Simulation summary

At the HSE06 hybrid DFT level, boron at the carbon position (B_C) in AgCNS [C2/c] (1-in-8 replacement) (remark: doubtful: it includes the strain energy of another functional's geometry) shows a substitution energy of 1.22 eV.
According to SevenNet-0 (machine-learned potential), Cu2MgGeO4 [I-4] has a formation energy of -1.36 eV/atom.
At the r2SCAN meta-GGA level, the (110) surface of TaPd5Zn4 [P4/mmm] (4.0 Å film) shows a work function of 4.47 eV.
According to r²SCAN+rVV10, Sn3Pd2Cu6 [C2/m] has a density of states within about 0.4 eV of the Fermi level of 0.278 states/eV per atom and an energy of mixing from Pd8Sn3 and Cu8Sn3 in the C2/m structure of -36.80 meV/atom.
According to r²SCAN+SOC, the (100) surface of HfRu2Si2 [I4/mmm] (8.1 Å film) has a surface energy of 2.52 J/m2.
According to PET-OMat-S (machine-learned potential), Co2RbSe2(101) surface [I4/mmm] (3.7 Å thin film) has a surface energy of 0.40 J/m2.
According to PET-OMat-S (machine-learned potential), YLaCa2(110) surface [P4mm] (10.5 Å thin film) has a surface energy of 0.55 J/m2.
According to optPBE-vdW, TiScSi(001) surface [P4/nmm] (21.5 Å thin film) has a density of states within about 0.2 eV of the Fermi level of 0.840 states/eV per atom.
At the r2SCAN meta-GGA level, Al2GaCuRh2Hf3 [Cm] shows a lattice constant a of 7.207 Å, a lattice constant b of 12.42 Å and a lattice constant c of 3.313 Å.
According to r2SCAN meta-GGA, lead at the tin position (Pb_Sn) in SnAu2Mg4 [R-3m] (1-in-4 replacement) has a lattice constant a of 4.642 Å, a lattice constant c of 23.65 Å, a mean distance from the doped site to its 14 nearest neighbours of 3.201 Å and a change in volume per atom of 0.782 %.
According to r2SCAN meta-GGA, Sc2Cr2CSi2 [C2/m] has a density of states within about 0.4 eV of the Fermi level of 0.402 states/eV per atom.
At the MEAM (force field) level, Cu2Pt3(10-10) surface [P-3m1] (4.7 Å thin film) shows a surface energy of 1.90 J/m2.